{"formula": "TiTaO4", "sg": "P21/c", "case": "(001) surface, 10.1 Å film", "xc": "r2SCAN+rVV10", "largest spin moment on one atom [μB]": 0.682}
{"formula": "Ta₃W₂Mo(112̄0)", "sg": "P3m1, No. 156", "case": "slab thickness = 4.6 Å", "xc": "DFT-HSE06", "density of states within about 0.2 eV of the Fermi level [states/eV per atom]": 1.034}
{"formula": "MoReS₃Te", "sg": "Pm, No. 6", "case": "Sb on the Mo site (3-fold site), 1 in every 4 substituted", "xc": "SOGGA", "remark": "doubtful: it includes the strain energy of another functional's geometry", "substitution energy [eV]": 3.3}
{"formula": "Li₂Ni₁₃Au₅", "sg": "I4̄, No. 82", "case": "dopants far apart", "xc": "HSE12s", "remark": "doubtful: it includes the strain energy of another functional's geometry", "interaction energy of the pair (negative for attraction) [eV]": 3.474}
{"formula": "Sr₂Ga₃Al₅", "sg": "C222, No. 21", "case": "Zn on the Al site (site 2 of 4), 1 in every 15 substituted", "xc": "DFT-r2SCAN", "density of states within about 0.4 eV of the Fermi level [states/eV per atom]": 0.227}
{"formula": "monoclinic TbHO₂", "xc": "HSEsol", "net magnetic moment [μB/atom]": 1.5}
{"formula": "Al5InGa2Sb4As4", "sg": "P1", "xc": "DFT-r2SCAN", "mean electron effective mass [m_e]": 0.22}
{"formula": "Ti₂TaZn₆", "sg": "P6/mmm, No. 191", "case": "neutral Ta antisite on the Zn site, supercell size: 27 atoms", "xc": "DFT-PBEsol", "density of states within about 0.4 eV of the Fermi level [states/eV per atom]": 0.708}
{"formula": "CrPdPt₂", "sg": "P4/mmm, No. 123", "xc": "MACE-MPA-0 (machine-learned potential)", "energy of mixing from CrPt3 and CrPd3 in the Pm-3m structure [meV/atom]": -15.42}
{"formula": "Sr₅Mg₄Zn(101)", "sg": "P4/mmm, No. 123", "case": "slab thickness = 15.9 Å", "xc": "DFT-HSE06", "calculated band gap [eV]": 0.0}
{"formula": "CuInSTe", "sg": "Cc", "xc": "DFT-HSE06", "calculated widest gap near the Fermi level [eV]": 1.116, "calculated gap between filled and empty levels [eV]": 1.116}
{"formula": "WMoTe₄", "sg": "P6̄m2, No. 187", "case": "Se on the Te site (next to 3 Mo), 1 in every 16 substituted", "xc": "r2SCAN+rVV10", "lattice constant a [Å]": 3.530, "lattice constant c [Å]": 14.19, "mean distance from the doped site to its 3 nearest neighbours [Å]": 2.551, "change in volume per atom [%]": -1.114}